At the HSE06 on r2SCAN+rVV10 geometries level, polar orthorhombic ZrO2 (space group 29) with cation-site Y at 12.5% and compensating O vacancies on 3.12% of the O sublattice (clamped to the polar phase's (111) plane at +2% biaxial strain, in its own lowest orientation, one quasi-random Zr28Y4O62 cell) (remark: not checked against measurements; the polar phase is strongly distorted; a more distorted form of the stress-free polar phase is lower; the best-oriented polar phase is strongly distorted) shows an energy referenced to the polar Pca21 film of 0.0 meV per formula unit.
According to HSE06 on r2SCAN+rVV10 geometries, P21/c ZrO2 with 6.25% of the cations replaced by Er, charge-balanced by O vacancies at 1.56% site concentration (clamped to the polar phase's (001) plane at +2% biaxial strain, in its own lowest orientation, one quasi-random Zr30Er2O63 cell) (remark: not checked against measurements) has an energy referenced to the polar Pca21 film of -92.0 meV per formula unit.
According to r2SCAN+rVV10, tetragonal ZrO2:Ti (P42/nmc, Ti at 12.5% of cations) (clamped to the polar phase's (111) plane at +2% biaxial strain, in its own lowest orientation, one quasi-random Zr28Ti4O64 cell) (remark: this method missed its lab check; the polar phase is strongly distorted; the tetragonal cell is distorted, and is tetragonal only on average) has an energy referenced to the polar Pca21 film of 0.1 meV per formula unit.
According to HSE06 on r2SCAN+rVV10 geometries, monoclinic P21/c Hf0.5Zr0.5O2 co-doped with La (6.25%) and Ta (6.25%) on the cation sublattice (clamped to the polar phase's (001) plane at +2% biaxial strain, in its own lowest orientation, one quasi-random Hf14Zr14La2Ta2O64 cell) (remark: not checked against measurements) has an energy referenced to the polar Pca21 film of -78.7 meV per formula unit.
At the DFT-r2SCAN level, polar orthorhombic (Pca21) HfO2 with N on 3.12% of the anion sites and compensating vacancies on 1.56% of the O sites (clamped to the polar phase's (111) plane at -2% biaxial strain, in its own lowest orientation, Hf32O61N2 cell) (remark: not checked against measurements) shows an energy referenced to the polar Pca21 film of 0.0 meV per formula unit.
At the DFT-PBEsol level, polar orthorhombic HfO2 (space group 29) with cation-site La at 6.25% and compensating O vacancies on 1.56% of the O sublattice (clamped to the polar phase's (111) plane at -2% biaxial strain, in its own lowest orientation, one quasi-random Hf30La2O63 cell) (remark: not checked against measurements) shows an energy referenced to the polar Pca21 film of -1.0 meV per formula unit.
According to r2SCAN+rVV10, polar orthorhombic (Pca21) ZrO2 with uncompensated vacancies on 1.56% of the O sites (clamped to the polar phase's (001) plane at 0% biaxial strain, in its own lowest orientation, Zr32O63 cell) (remark: not checked against measurements) has an energy referenced to the polar Pca21 film of 0.0 meV per formula unit.
According to r2SCAN+rVV10, antipolar orthorhombic Pbca Hf0.5Zr0.5O2 with an yttrium cation fraction of 12.5% and a compensating oxygen-vacancy concentration of 3.12% of O sites (clamped to the polar phase's (111) plane at -2% biaxial strain, in its own lowest orientation, one quasi-random Hf14Zr14Y4O62 cell) (remark: not checked against measurements) has an energy referenced to the polar Pca21 film of 5.4 meV per formula unit.